Computed values

We ran HSE06 on the (001) surface of tetragonal rubidium praseodymium telluride (RbPrTe$_4$) (P4/nbm, no. 125) (a half-occupied layer of Rb termination above 2 Te, from the bulk band edges) (remark: The ionisation energy lies outside the usual range, so it may be wrong; 4f levels left out) and found that its E$_{vac}$ − E$_{VBM}$ is 1.74 eV.
When an Al dopant on a Mg site (AlMg) in rhombohedral ordered MgTe$_{0.25}$Se$_{0.75}$ (R3m, no. 160) (3a (0, 0, 0), allowed μ$_i$ giving the lowest defect ΔH$_f$) is calculated with r2SCAN+rVV10 with HSE06 band edges (remark: further charges may be stable), the ΔH$_f$ (E$_F$ = E$_{VBM}$ + E$_g$/2) is -0.18 eV.
We ran r²SCAN on the (100) surface of CaAu5Zn (I-4m2) (ending in 2 Au over CaAuZn) and found that its change in distance of the outermost Au atoms from the slab midplane on relaxation is -0.18 angstrom.
When the neutral Ti vacancy (Vac$_{\mathrm{Ti}}$) in orthorhombic titanium vanadium nitride (Ti$_3$VN$_4$) (Cmmm, no. 65) (2a position, fractional coordinates 0, 0, 0, titanium-rich environment) is calculated with r²SCAN, the formation energy is 3.05 eV.
When the N vacancy (VN) in monoclinic calcium aluminum nitride (Ca$_3$Al$_2$N$_4$) (C2/c, no. 15) (8f site, fractional coordinates 0.16, 0.07, 0.58) is calculated with DD-RSH-CAM (remark: further charges may be stable), the transition level ε(3+/2+) measured from the VBM is 0.84 eV, the transition level ε(3+/2+) measured down from the CBM is 3.65 eV, the transition level ε(2+/+) measured from the VBM is 1.48 eV and the transition level ε(2+/+) measured down from the CBM is 3.01 eV.
When the (100) surface of TiCuGe (Pnma) (ending in Ti over Cu) is calculated with r²SCAN, the change in distance of the outermost Ti atoms from the slab midplane on relaxation is -0.40 angstrom.
When the (011) surface of orthorhombic cesium thulium zinc telluride (CsTmZnTe$_3$) (Cmcm, no. 63) (Zn termination above Te) is calculated with r2SCAN+rVV10, the change in distance of the outermost Zn atoms from the slab midplane on relaxation is -0.47 angstrom.
When the (101) surface of tetragonal strontium bismuth oxide (Sr$_4$Bi$_2$O) (I4/mmm, no. 139) (a half-occupied layer of SrO termination above Sr) is calculated with r2SCAN+rVV10, the γ$_{surf}$ is 0.78 J m-2.
We ran r²SCAN on the (11-20) surface of rhombohedral magnesium titanium fluoride (MgTiF$_6$) (R-3, no. 148) (a half-occupied layer of F termination above a half-occupied layer of F and F) and found that its γ$_{surf}$ is 0.68 J m-2.
We ran HSE06 on the (110) surface of tetragonal cesium magnesium hydride (Cs$_3$MgH$_5$) (I4/mcm, no. 140) (a half-occupied layer of Cs$_2$H$_2$ termination above Cs, from the bulk band edges) and found that its EA is 0.21 eV.
When the (010) surface of CsCdAuS2 (Cmme) (ending in half a plane of Cs over S, from the bulk band edges) is calculated with r2SCAN+rVV10, the E$_{vac}$ − E$_{VBM}$ is 2.78 eV.
When the (031) surface of triclinic lanthanum zirconium oxide (La$_4$Zr$_3$O$_{12}$) (P-1, no. 2) (La$_4$Zr$_3$O$_{12}$ termination above La$_4$Zr$_3$O$_{12}$) is calculated with r²SCAN, the change in distance of the outermost La atoms from the slab midplane on relaxation is -0.05 angstrom.